Relaxed structures from a DFT study of O on As's site at the Ga core of the perfect 60° dislocation in GaAs (F-43m)

They can include metastable forms and reference structures, such as a clean host or a free molecule. Learned potentials proposed many of the starting structures, and made any amorphous part.

The defect in the dipole's cell (As287Ga288O), relaxed in r2SCAN:
576
Lattice="18.9511 -19.7375 -0.8986 22.6495 19.7375 0.508 0 0 16.0337" pbc="T T T"
As 24.835 -0.408 -0.215
Ga 27.07 0.495 -0.207
As 23.03 -3.692 0.013
Ga 18.336 -2.88 -0.004
Ga 25.338 -2.837 0.021
Ga 23.19 -6.155 0.141
As 16.096 -3.758 0.082
As 20.639 -16.862 0.205
Ga 23.02 -16.024 0.203
As 23.19 -13.555 0.233
As 25.61 -10.264 0.23
Ga 20.931 -9.446 0.219
As 20.882 -6.984 0.16
As 27.962 -6.897 0.207
Ga 16.261 -6.203 0.219
As 30.341 -3.4 0.183
Ga 16.098 -16.043 0.263
As 16.272 -13.585 0.32
Ga 25.554 -12.757 0.251
Ga 18.576 -12.743 0.259
As 18.627 -10.284 0.263
Ga 27.955 -9.42 0.273
Ga 30.299 -5.958 0.275
Ga 14.049 -9.506 0.378
As 14.004 -7.077 0.383
Ga 11.643 -3.02 0.409
As 11.134 -0.646 0.383
O 30.364 3.003 0.439
As 11.762 -10.333 0.5
Ga 32.866 -2.701 0.48
Ga 9.474 -6.378 0.617
As 7.163 -7.064 0.725
As 9.47 -3.994 0.743
As 40.412 -0.436 0.659
Ga 35.83 0.442 0.696
As 33.406 -0.276 0.756
As 36.433 2.865 0.834
Ga 32.043 3.864 0.787
Ga 5.17 -2.862 0.874
Ga 34.398 6.986 0.943
Ga 1.185 0.438 1.044
As 32.076 6.271 1.023
As 5.706 -0.443 1.069
Ga 8.132 0.331 1.066
As 8.821 2.745 1.137
Ga 29.817 10.264 1.165
Ga 11.358 3.456 1.27
As 11.316 6.009 1.254
Ga 13.653 6.931 1.334
Ga 27.607 7.007 1.288
As 27.54 9.442 1.276
As 13.658 9.454 1.28
Ga 25.337 13.576 1.344
As 18.41 6.152 1.423
As 25.331 6.177 1.387
Ga 20.719 6.979 1.424
As 20.673 9.442 1.388
Ga 16.003 10.279 1.355
Ga 22.979 10.275 1.366
As 23.03 12.734 1.384
As 16.063 12.767 1.355
Ga 18.423 13.561 1.397
As 25.505 16.031 1.418
As 14.444 -0.543 1.549
As 16.259 2.836 1.475
As 23.25 2.862 1.541
Ga 18.566 3.685 1.513
Ga 25.505 3.734 1.504
As 18.615 16.026 1.453
Ga 20.988 16.862 1.462
Ga 16.676 0.386 1.674
As 21.366 -0.435 1.76
As 28.43 -0.111 1.768
Ga 23.629 0.418 1.753
As 19.522 -3.712 2.022
Ga 21.801 -2.876 1.986
Ga 30.003 1.849 2.035
As 26.655 -3.563 2.062
Ga 14.929 -2.931 2.067
Ga 29 -2.583 2.096
As 17.186 -16.887 2.249
Ga 19.525 -16.024 2.215
Ga 22.042 -12.725 2.236
As 22.103 -10.255 2.225
Ga 24.436 -9.426 2.222
As 17.422 -7.011 2.223
As 24.413 -6.942 2.159
Ga 19.701 -6.167 2.155
Ga 26.744 -6.065 2.183
As 19.71 -13.563 2.256
Ga 15.172 -12.725 2.331
As 29.12 -10.306 2.295
Ga 17.482 -9.458 2.269
As 31.476 -6.869 2.306
As 15.197 -10.292 2.368
Ga 12.863 -6.279 2.404
Ga 33.853 -6.1 2.45
As 12.745 -3.863 2.392
Ga 10.624 -9.554 2.529
As 33.999 -3.616 2.494
As 10.607 -7.149 2.591
Ga 36.432 -2.856 2.558
As 36.932 -0.424 2.672
Ga 39.321 0.417 2.667
Ga 32.223 0.848 2.676
Ga 6.076 -6.218 2.751
Ga 8.46 -3.098 2.788
Ga 35.363 3.82 2.813
As 6.159 -3.785 2.853
As 33.05 3.142 2.886
As 35.529 6.229 2.932
As 2.266 -0.42 3.039
As 9.046 -0.73 3.092
Ga 4.644 0.434 3.071
As 5.202 2.863 3.102
Ga 7.652 3.624 3.135
Ga 30.962 7.04 3.073
As 30.955 9.456 3.135
As 7.761 6.118 3.161
As 28.739 6.099 3.229
Ga 10.14 6.9 3.236
As 12.67 2.708 3.314
Ga 28.809 3.62 3.251
Ga 12.489 10.336 3.261
Ga 26.409 10.279 3.286
As 26.432 12.721 3.329
Ga 13.146 0.236 3.432
Ga 14.992 3.639 3.434
As 14.881 6.126 3.363
As 21.89 6.155 3.435
Ga 17.211 6.968 3.411
Ga 24.173 6.997 3.389
As 17.182 9.446 3.368
As 24.119 9.448 3.362
Ga 19.512 10.263 3.389
As 19.573 12.73 3.398
Ga 21.902 13.561 3.395
Ga 24.432 16.882 3.436
As 19.779 2.859 3.542
Ga 22.062 3.698 3.526
As 22.096 16.02 3.455
As 26.545 2.914 3.557
As 17.9 -0.443 3.726
Ga 20.164 0.41 3.725
Ga 27.039 0.503 3.689
As 24.823 -0.436 3.795
As 23.019 -3.707 4.019
Ga 18.337 -2.878 4.004
Ga 25.326 -2.859 4.022
Ga 23.184 -6.166 4.146
As 16.098 -3.752 4.09
As 20.64 -16.864 4.208
Ga 16.068 -16.042 4.244
Ga 23.021 -16.024 4.208
As 23.19 -13.555 4.239
As 25.611 -10.263 4.236
Ga 20.927 -9.452 4.225
As 20.876 -6.991 4.166
As 27.963 -6.895 4.21
Ga 16.267 -6.194 4.226
As 30.334 -3.391 4.179
As 16.262 -13.587 4.321
Ga 25.555 -12.756 4.257
Ga 18.569 -12.746 4.264
As 18.621 -10.288 4.268
Ga 27.956 -9.418 4.276
Ga 30.299 -5.952 4.27
Ga 14.065 -9.484 4.388
As 14.01 -7.061 4.393
Ga 11.643 -3.024 4.415
As 11.135 -0.65 4.391
As 11.781 -10.292 4.517
Ga 32.848 -2.675 4.474
Ga 9.473 -6.383 4.621
As 33.35 -0.226 4.62
Ga 35.798 0.459 4.647
As 7.163 -7.074 4.726
As 9.47 -3.998 4.749
As 40.413 -0.438 4.657
As 36.388 2.878 4.79
Ga 5.171 -2.862 4.881
Ga 1.187 0.435 5.047
Ga 32.088 3.966 4.999
Ga 34.43 7.039 4.963
As 5.707 -0.443 5.076
Ga 8.133 0.332 5.074
As 8.823 2.745 5.145
As 32.12 6.354 5.071
Ga 27.593 6.993 5.225
Ga 29.815 10.251 5.16
Ga 11.361 3.457 5.279
As 11.317 6.009 5.262
Ga 13.655 6.931 5.342
As 27.535 9.434 5.26
As 13.659 9.454 5.286
Ga 25.337 13.576 5.347
As 29.856 3.154 5.363
As 18.41 6.152 5.431
As 25.314 6.183 5.399
Ga 20.719 6.978 5.433
As 20.674 9.441 5.395
Ga 16.005 10.279 5.362
Ga 22.98 10.275 5.37
As 23.031 12.733 5.391
As 16.064 12.768 5.356
Ga 18.425 13.561 5.403
As 25.506 16.031 5.424
As 16.258 2.837 5.483
Ga 18.564 3.686 5.521
Ga 25.413 3.744 5.52
As 18.616 16.025 5.454
Ga 20.989 16.86 5.466
As 14.446 -0.539 5.557
As 23.186 2.855 5.573
Ga 16.678 0.388 5.683
As 21.365 -0.44 5.77
As 28.264 -0.344 5.783
Ga 23.627 0.418 5.757
As 19.519 -3.715 6.03
Ga 21.799 -2.881 5.994
As 26.608 -3.648 6.071
Ga 14.931 -2.925 6.076
Ga 28.952 -2.74 6.123
As 17.173 -16.883 6.232
Ga 19.517 -16.027 6.21
Ga 22.036 -12.734 6.242
As 22.093 -10.267 6.232
Ga 24.424 -9.447 6.231
As 17.421 -7.013 6.231
As 24.391 -6.972 6.167
Ga 19.701 -6.171 6.162
Ga 26.719 -6.124 6.193
Ga 30.241 0.925 6.154
As 19.705 -13.567 6.26
Ga 15.175 -12.734 6.342
As 29.12 -10.305 6.3
Ga 17.483 -9.461 6.277
As 31.475 -6.866 6.306
As 15.199 -10.298 6.376
Ga 12.871 -6.265 6.415
Ga 33.852 -6.096 6.446
As 12.748 -3.852 6.402
Ga 10.638 -9.523 6.544
As 34.006 -3.607 6.476
As 10.614 -7.124 6.603
Ga 36.438 -2.849 6.557
As 36.919 -0.412 6.635
Ga 39.313 0.42 6.654
Ga 6.078 -6.221 6.755
Ga 8.462 -3.099 6.795
Ga 32.554 0.705 6.781
Ga 35.446 3.782 6.847
As 6.16 -3.787 6.859
As 35.535 6.205 6.942
As 2.267 -0.422 7.044
As 33.163 3.068 6.952
As 9.046 -0.729 7.1
Ga 4.645 0.434 7.076
As 5.203 2.863 7.108
Ga 7.652 3.624 7.142
Ga 30.992 7.114 7.1
As 7.76 6.118 7.167
Ga 10.14 6.901 7.243
As 30.965 9.516 7.155
As 12.674 2.711 7.324
Ga 28.735 3.945 7.327
As 28.704 6.34 7.281
Ga 12.489 10.337 7.266
Ga 26.407 10.277 7.28
As 26.433 12.719 7.331
Ga 13.147 0.24 7.441
Ga 14.998 3.641 7.446
As 14.883 6.127 7.373
As 21.887 6.158 7.448
Ga 17.214 6.968 7.422
Ga 24.168 7.007 7.402
As 17.184 9.446 7.375
As 24.116 9.454 7.373
Ga 19.515 10.262 7.399
As 19.575 12.729 7.405
Ga 21.904 13.56 7.403
Ga 24.433 16.879 7.443
As 26.585 2.917 7.518
As 22.097 16.019 7.461
As 19.758 2.856 7.563
Ga 22.03 3.7 7.555
As 17.899 -0.444 7.735
Ga 20.163 0.408 7.735
Ga 27.049 0.496 7.748
As 24.824 -0.43 7.806
As 23.017 -3.705 8.029
Ga 18.337 -2.879 8.012
Ga 25.326 -2.866 8.032
As 16.098 -3.752 8.099
As 20.636 -16.864 8.207
Ga 23.018 -16.027 8.212
As 23.187 -13.558 8.247
As 25.608 -10.271 8.245
Ga 20.929 -9.451 8.234
As 20.876 -6.99 8.176
As 27.96 -6.913 8.221
Ga 16.269 -6.194 8.235
Ga 23.184 -6.168 8.155
As 30.338 -3.426 8.199
Ga 16.123 -16.04 8.262
As 16.276 -13.584 8.331
Ga 25.553 -12.762 8.265
Ga 18.579 -12.743 8.273
As 18.625 -10.286 8.277
Ga 27.955 -9.431 8.287
Ga 30.302 -5.979 8.285
Ga 14.07 -9.483 8.396
As 14.013 -7.06 8.401
Ga 11.645 -3.015 8.427
As 11.135 -0.642 8.399
As 11.787 -10.293 8.523
Ga 32.882 -2.743 8.492
Ga 9.476 -6.369 8.635
As 40.41 -0.433 8.65
As 7.164 -7.051 8.742
As 33.524 -0.331 8.725
Ga 35.919 0.436 8.687
As 9.472 -3.987 8.761
As 36.468 2.862 8.823
Ga 5.17 -2.862 8.887
Ga 1.185 0.436 9.047
Ga 32.146 3.96 8.99
Ga 34.444 7.038 8.967
As 5.703 -0.443 9.084
Ga 8.13 0.331 9.081
As 32.134 6.349 9.073
As 8.82 2.745 9.153
Ga 29.818 10.279 9.182
As 29.91 3.123 9.251
Ga 11.358 3.458 9.286
As 11.316 6.01 9.27
Ga 27.554 7.097 9.295
As 13.658 9.454 9.293
As 27.521 9.509 9.296
As 18.413 6.154 9.445
As 25.315 6.186 9.408
Ga 13.654 6.932 9.35
Ga 20.723 6.98 9.449
As 20.676 9.443 9.408
Ga 16.004 10.28 9.365
Ga 22.983 10.277 9.386
As 23.031 12.735 9.402
As 16.063 12.769 9.357
Ga 18.424 13.562 9.407
Ga 25.34 13.569 9.358
As 25.506 16.027 9.433
As 16.262 2.84 9.501
Ga 18.57 3.688 9.548
Ga 25.446 3.738 9.512
As 18.619 16.028 9.453
Ga 20.992 16.864 9.471
As 14.447 -0.537 9.566
As 23.21 2.859 9.574
Ga 16.679 0.39 9.694
As 21.366 -0.438 9.78
As 28.273 -0.355 9.811
Ga 23.627 0.418 9.772
As 19.52 -3.713 10.04
Ga 21.799 -2.879 10.004
As 26.607 -3.652 10.081
Ga 14.933 -2.924 10.085
Ga 28.955 -2.764 10.136
Ga 30.277 0.892 10.095
Ga 19.541 -16.026 10.224
As 22.094 -10.266 10.242
Ga 24.425 -9.448 10.239
As 17.423 -7.012 10.24
As 24.391 -6.973 10.177
Ga 19.702 -6.169 10.172
Ga 26.719 -6.13 10.202
As 17.211 -16.887 10.252
As 19.711 -13.565 10.271
Ga 22.04 -12.733 10.252
As 29.118 -10.313 10.312
Ga 17.486 -9.46 10.287
As 31.477 -6.882 10.322
Ga 15.185 -12.732 10.351
As 15.203 -10.297 10.385
Ga 12.873 -6.265 10.423
As 12.75 -3.851 10.411
Ga 33.858 -6.127 10.462
As 34.023 -3.649 10.5
Ga 10.643 -9.524 10.55
As 10.617 -7.125 10.611
Ga 36.455 -2.868 10.571
As 36.989 -0.439 10.675
Ga 39.359 0.415 10.676
Ga 6.075 -6.207 10.769
Ga 8.46 -3.093 10.806
Ga 32.592 0.709 10.768
Ga 35.484 3.783 10.849
As 6.158 -3.776 10.87
As 33.202 3.067 10.943
As 35.546 6.206 10.948
As 9.045 -0.726 11.11
As 2.257 -0.418 11.053
Ga 4.638 0.433 11.085
As 5.196 2.862 11.117
Ga 31.005 7.107 11.104
Ga 7.647 3.622 11.151
Ga 28.77 3.917 11.246
As 7.758 6.114 11.177
As 30.97 9.511 11.161
As 12.668 2.711 11.332
As 28.722 6.32 11.271
Ga 10.138 6.896 11.253
Ga 12.488 10.327 11.277
Ga 26.403 10.292 11.328
Ga 13.146 0.24 11.449
As 14.881 6.129 11.381
Ga 17.211 6.972 11.43
Ga 24.178 6.997 11.421
As 24.12 9.449 11.389
As 17.181 9.451 11.384
Ga 19.512 10.268 11.407
As 19.571 12.735 11.414
As 26.43 12.731 11.358
Ga 21.902 13.566 11.413
As 26.616 2.915 11.517
Ga 14.99 3.642 11.455
As 21.896 6.157 11.464
As 22.094 16.026 11.47
Ga 24.432 16.881 11.451
As 19.8 2.865 11.581
Ga 22.09 3.702 11.585
As 17.903 -0.439 11.744
Ga 20.168 0.414 11.747
As 24.83 -0.428 11.814
Ga 27.059 0.493 11.777
As 23.019 -3.702 12.038
Ga 18.34 -2.874 12.022
Ga 25.328 -2.864 12.044
As 16.101 -3.75 12.108
As 20.639 -16.863 12.229
Ga 23.019 -16.027 12.227
Ga 20.93 -9.45 12.244
As 20.876 -6.988 12.186
As 27.96 -6.912 12.231
Ga 16.271 -6.192 12.244
Ga 23.184 -6.166 12.166
As 30.342 -3.429 12.209
Ga 16.141 -16.04 12.27
As 16.279 -13.584 12.343
As 23.189 -13.558 12.257
Ga 25.553 -12.762 12.275
Ga 18.581 -12.742 12.283
As 18.626 -10.285 12.288
As 25.608 -10.27 12.255
Ga 27.955 -9.43 12.297
Ga 30.304 -5.981 12.296
Ga 14.072 -9.483 12.404
As 14.015 -7.059 12.41
Ga 11.644 -3.017 12.435
As 11.135 -0.642 12.408
As 11.79 -10.295 12.53
Ga 32.891 -2.754 12.496
Ga 9.476 -6.372 12.642
As 7.162 -7.051 12.747
As 40.414 -0.434 12.687
As 33.545 -0.349 12.709
Ga 35.936 0.429 12.69
As 9.471 -3.989 12.768
As 36.493 2.855 12.826
Ga 5.168 -2.859 12.901
Ga 32.175 3.945 12.968
Ga 34.447 7.035 12.972
As 5.701 -0.441 13.094
Ga 8.128 0.332 13.092
Ga 1.187 0.437 13.069
As 32.14 6.34 13.078
As 8.817 2.745 13.163
As 29.948 3.093 13.171
Ga 29.817 10.279 13.184
Ga 11.356 3.456 13.296
As 11.315 6.009 13.28
Ga 27.597 7.028 13.325
As 13.657 9.453 13.306
As 27.54 9.46 13.313
As 25.338 6.176 13.426
Ga 13.652 6.931 13.36
As 20.672 9.445 13.415
Ga 16.004 10.277 13.38
Ga 22.978 10.278 13.394
As 23.029 12.737 13.41
As 16.064 12.764 13.379
Ga 18.424 13.56 13.422
Ga 25.335 13.58 13.376
As 25.503 16.035 13.446
As 16.26 2.839 13.502
Ga 18.566 3.688 13.544
As 18.411 6.155 13.45
Ga 20.72 6.982 13.456
As 18.619 16.025 13.478
Ga 20.992 16.864 13.486
As 14.446 -0.538 13.574
As 23.304 2.875 13.609
Ga 25.577 3.738 13.581
Ga 16.678 0.389 13.7
As 21.375 -0.428 13.786
As 28.268 -0.345 13.832
Ga 23.638 0.427 13.783
As 19.525 -3.709 14.049
Ga 21.805 -2.871 14.015
Ga 30.305 0.871 14.043
As 26.61 -3.643 14.091
Ga 14.932 -2.925 14.093
Ga 28.957 -2.747 14.14
Ga 19.528 -16.026 14.242
Ga 24.426 -9.445 14.248
As 17.424 -7.011 14.249
As 24.393 -6.969 14.186
Ga 19.704 -6.165 14.182
Ga 26.72 -6.121 14.21
As 17.189 -16.884 14.28
As 19.709 -13.566 14.282
Ga 22.039 -12.732 14.262
As 22.095 -10.265 14.251
As 29.119 -10.306 14.323
Ga 17.485 -9.459 14.297
As 31.475 -6.87 14.337
Ga 15.18 -12.733 14.362
As 15.2 -10.298 14.394
Ga 12.873 -6.265 14.431
As 12.749 -3.852 14.419
Ga 33.855 -6.111 14.479
As 34.012 -3.628 14.527
Ga 10.645 -9.523 14.555
As 10.618 -7.125 14.619
Ga 36.443 -2.856 14.587
As 36.941 -0.422 14.719
Ga 39.327 0.419 14.701
Ga 32.598 0.675 14.738
Ga 6.075 -6.217 14.779
Ga 8.46 -3.098 14.815
Ga 35.508 3.78 14.847
As 6.158 -3.783 14.879
As 33.245 3.026 14.895
As 35.542 6.201 14.955
As 9.045 -0.729 15.118
As 2.264 -0.417 15.069
Ga 4.643 0.435 15.098
As 5.2 2.864 15.129
Ga 31.003 7.136 15.097
Ga 7.65 3.624 15.162
As 7.759 6.117 15.187
As 30.971 9.529 15.163
As 12.669 2.709 15.34
Ga 29.069 3.81 15.341
As 28.775 6.233 15.306
Ga 10.139 6.9 15.263
Ga 12.488 10.334 15.289
Ga 26.409 10.277 15.328
As 14.88 6.127 15.389
Ga 17.21 6.969 15.438
Ga 24.178 6.999 15.424
As 17.181 9.447 15.395
As 24.119 9.449 15.391
Ga 19.511 10.265 15.417
As 19.572 12.731 15.425
As 26.432 12.72 15.361
Ga 21.901 13.563 15.423
Ga 13.145 0.237 15.457
Ga 14.992 3.64 15.461
As 21.894 6.156 15.464
As 22.095 16.023 15.483
Ga 24.43 16.885 15.465
As 19.784 2.86 15.571
As 26.808 2.936 15.605
Ga 22.068 3.698 15.564
As 17.9 -0.444 15.75
Ga 20.165 0.41 15.75
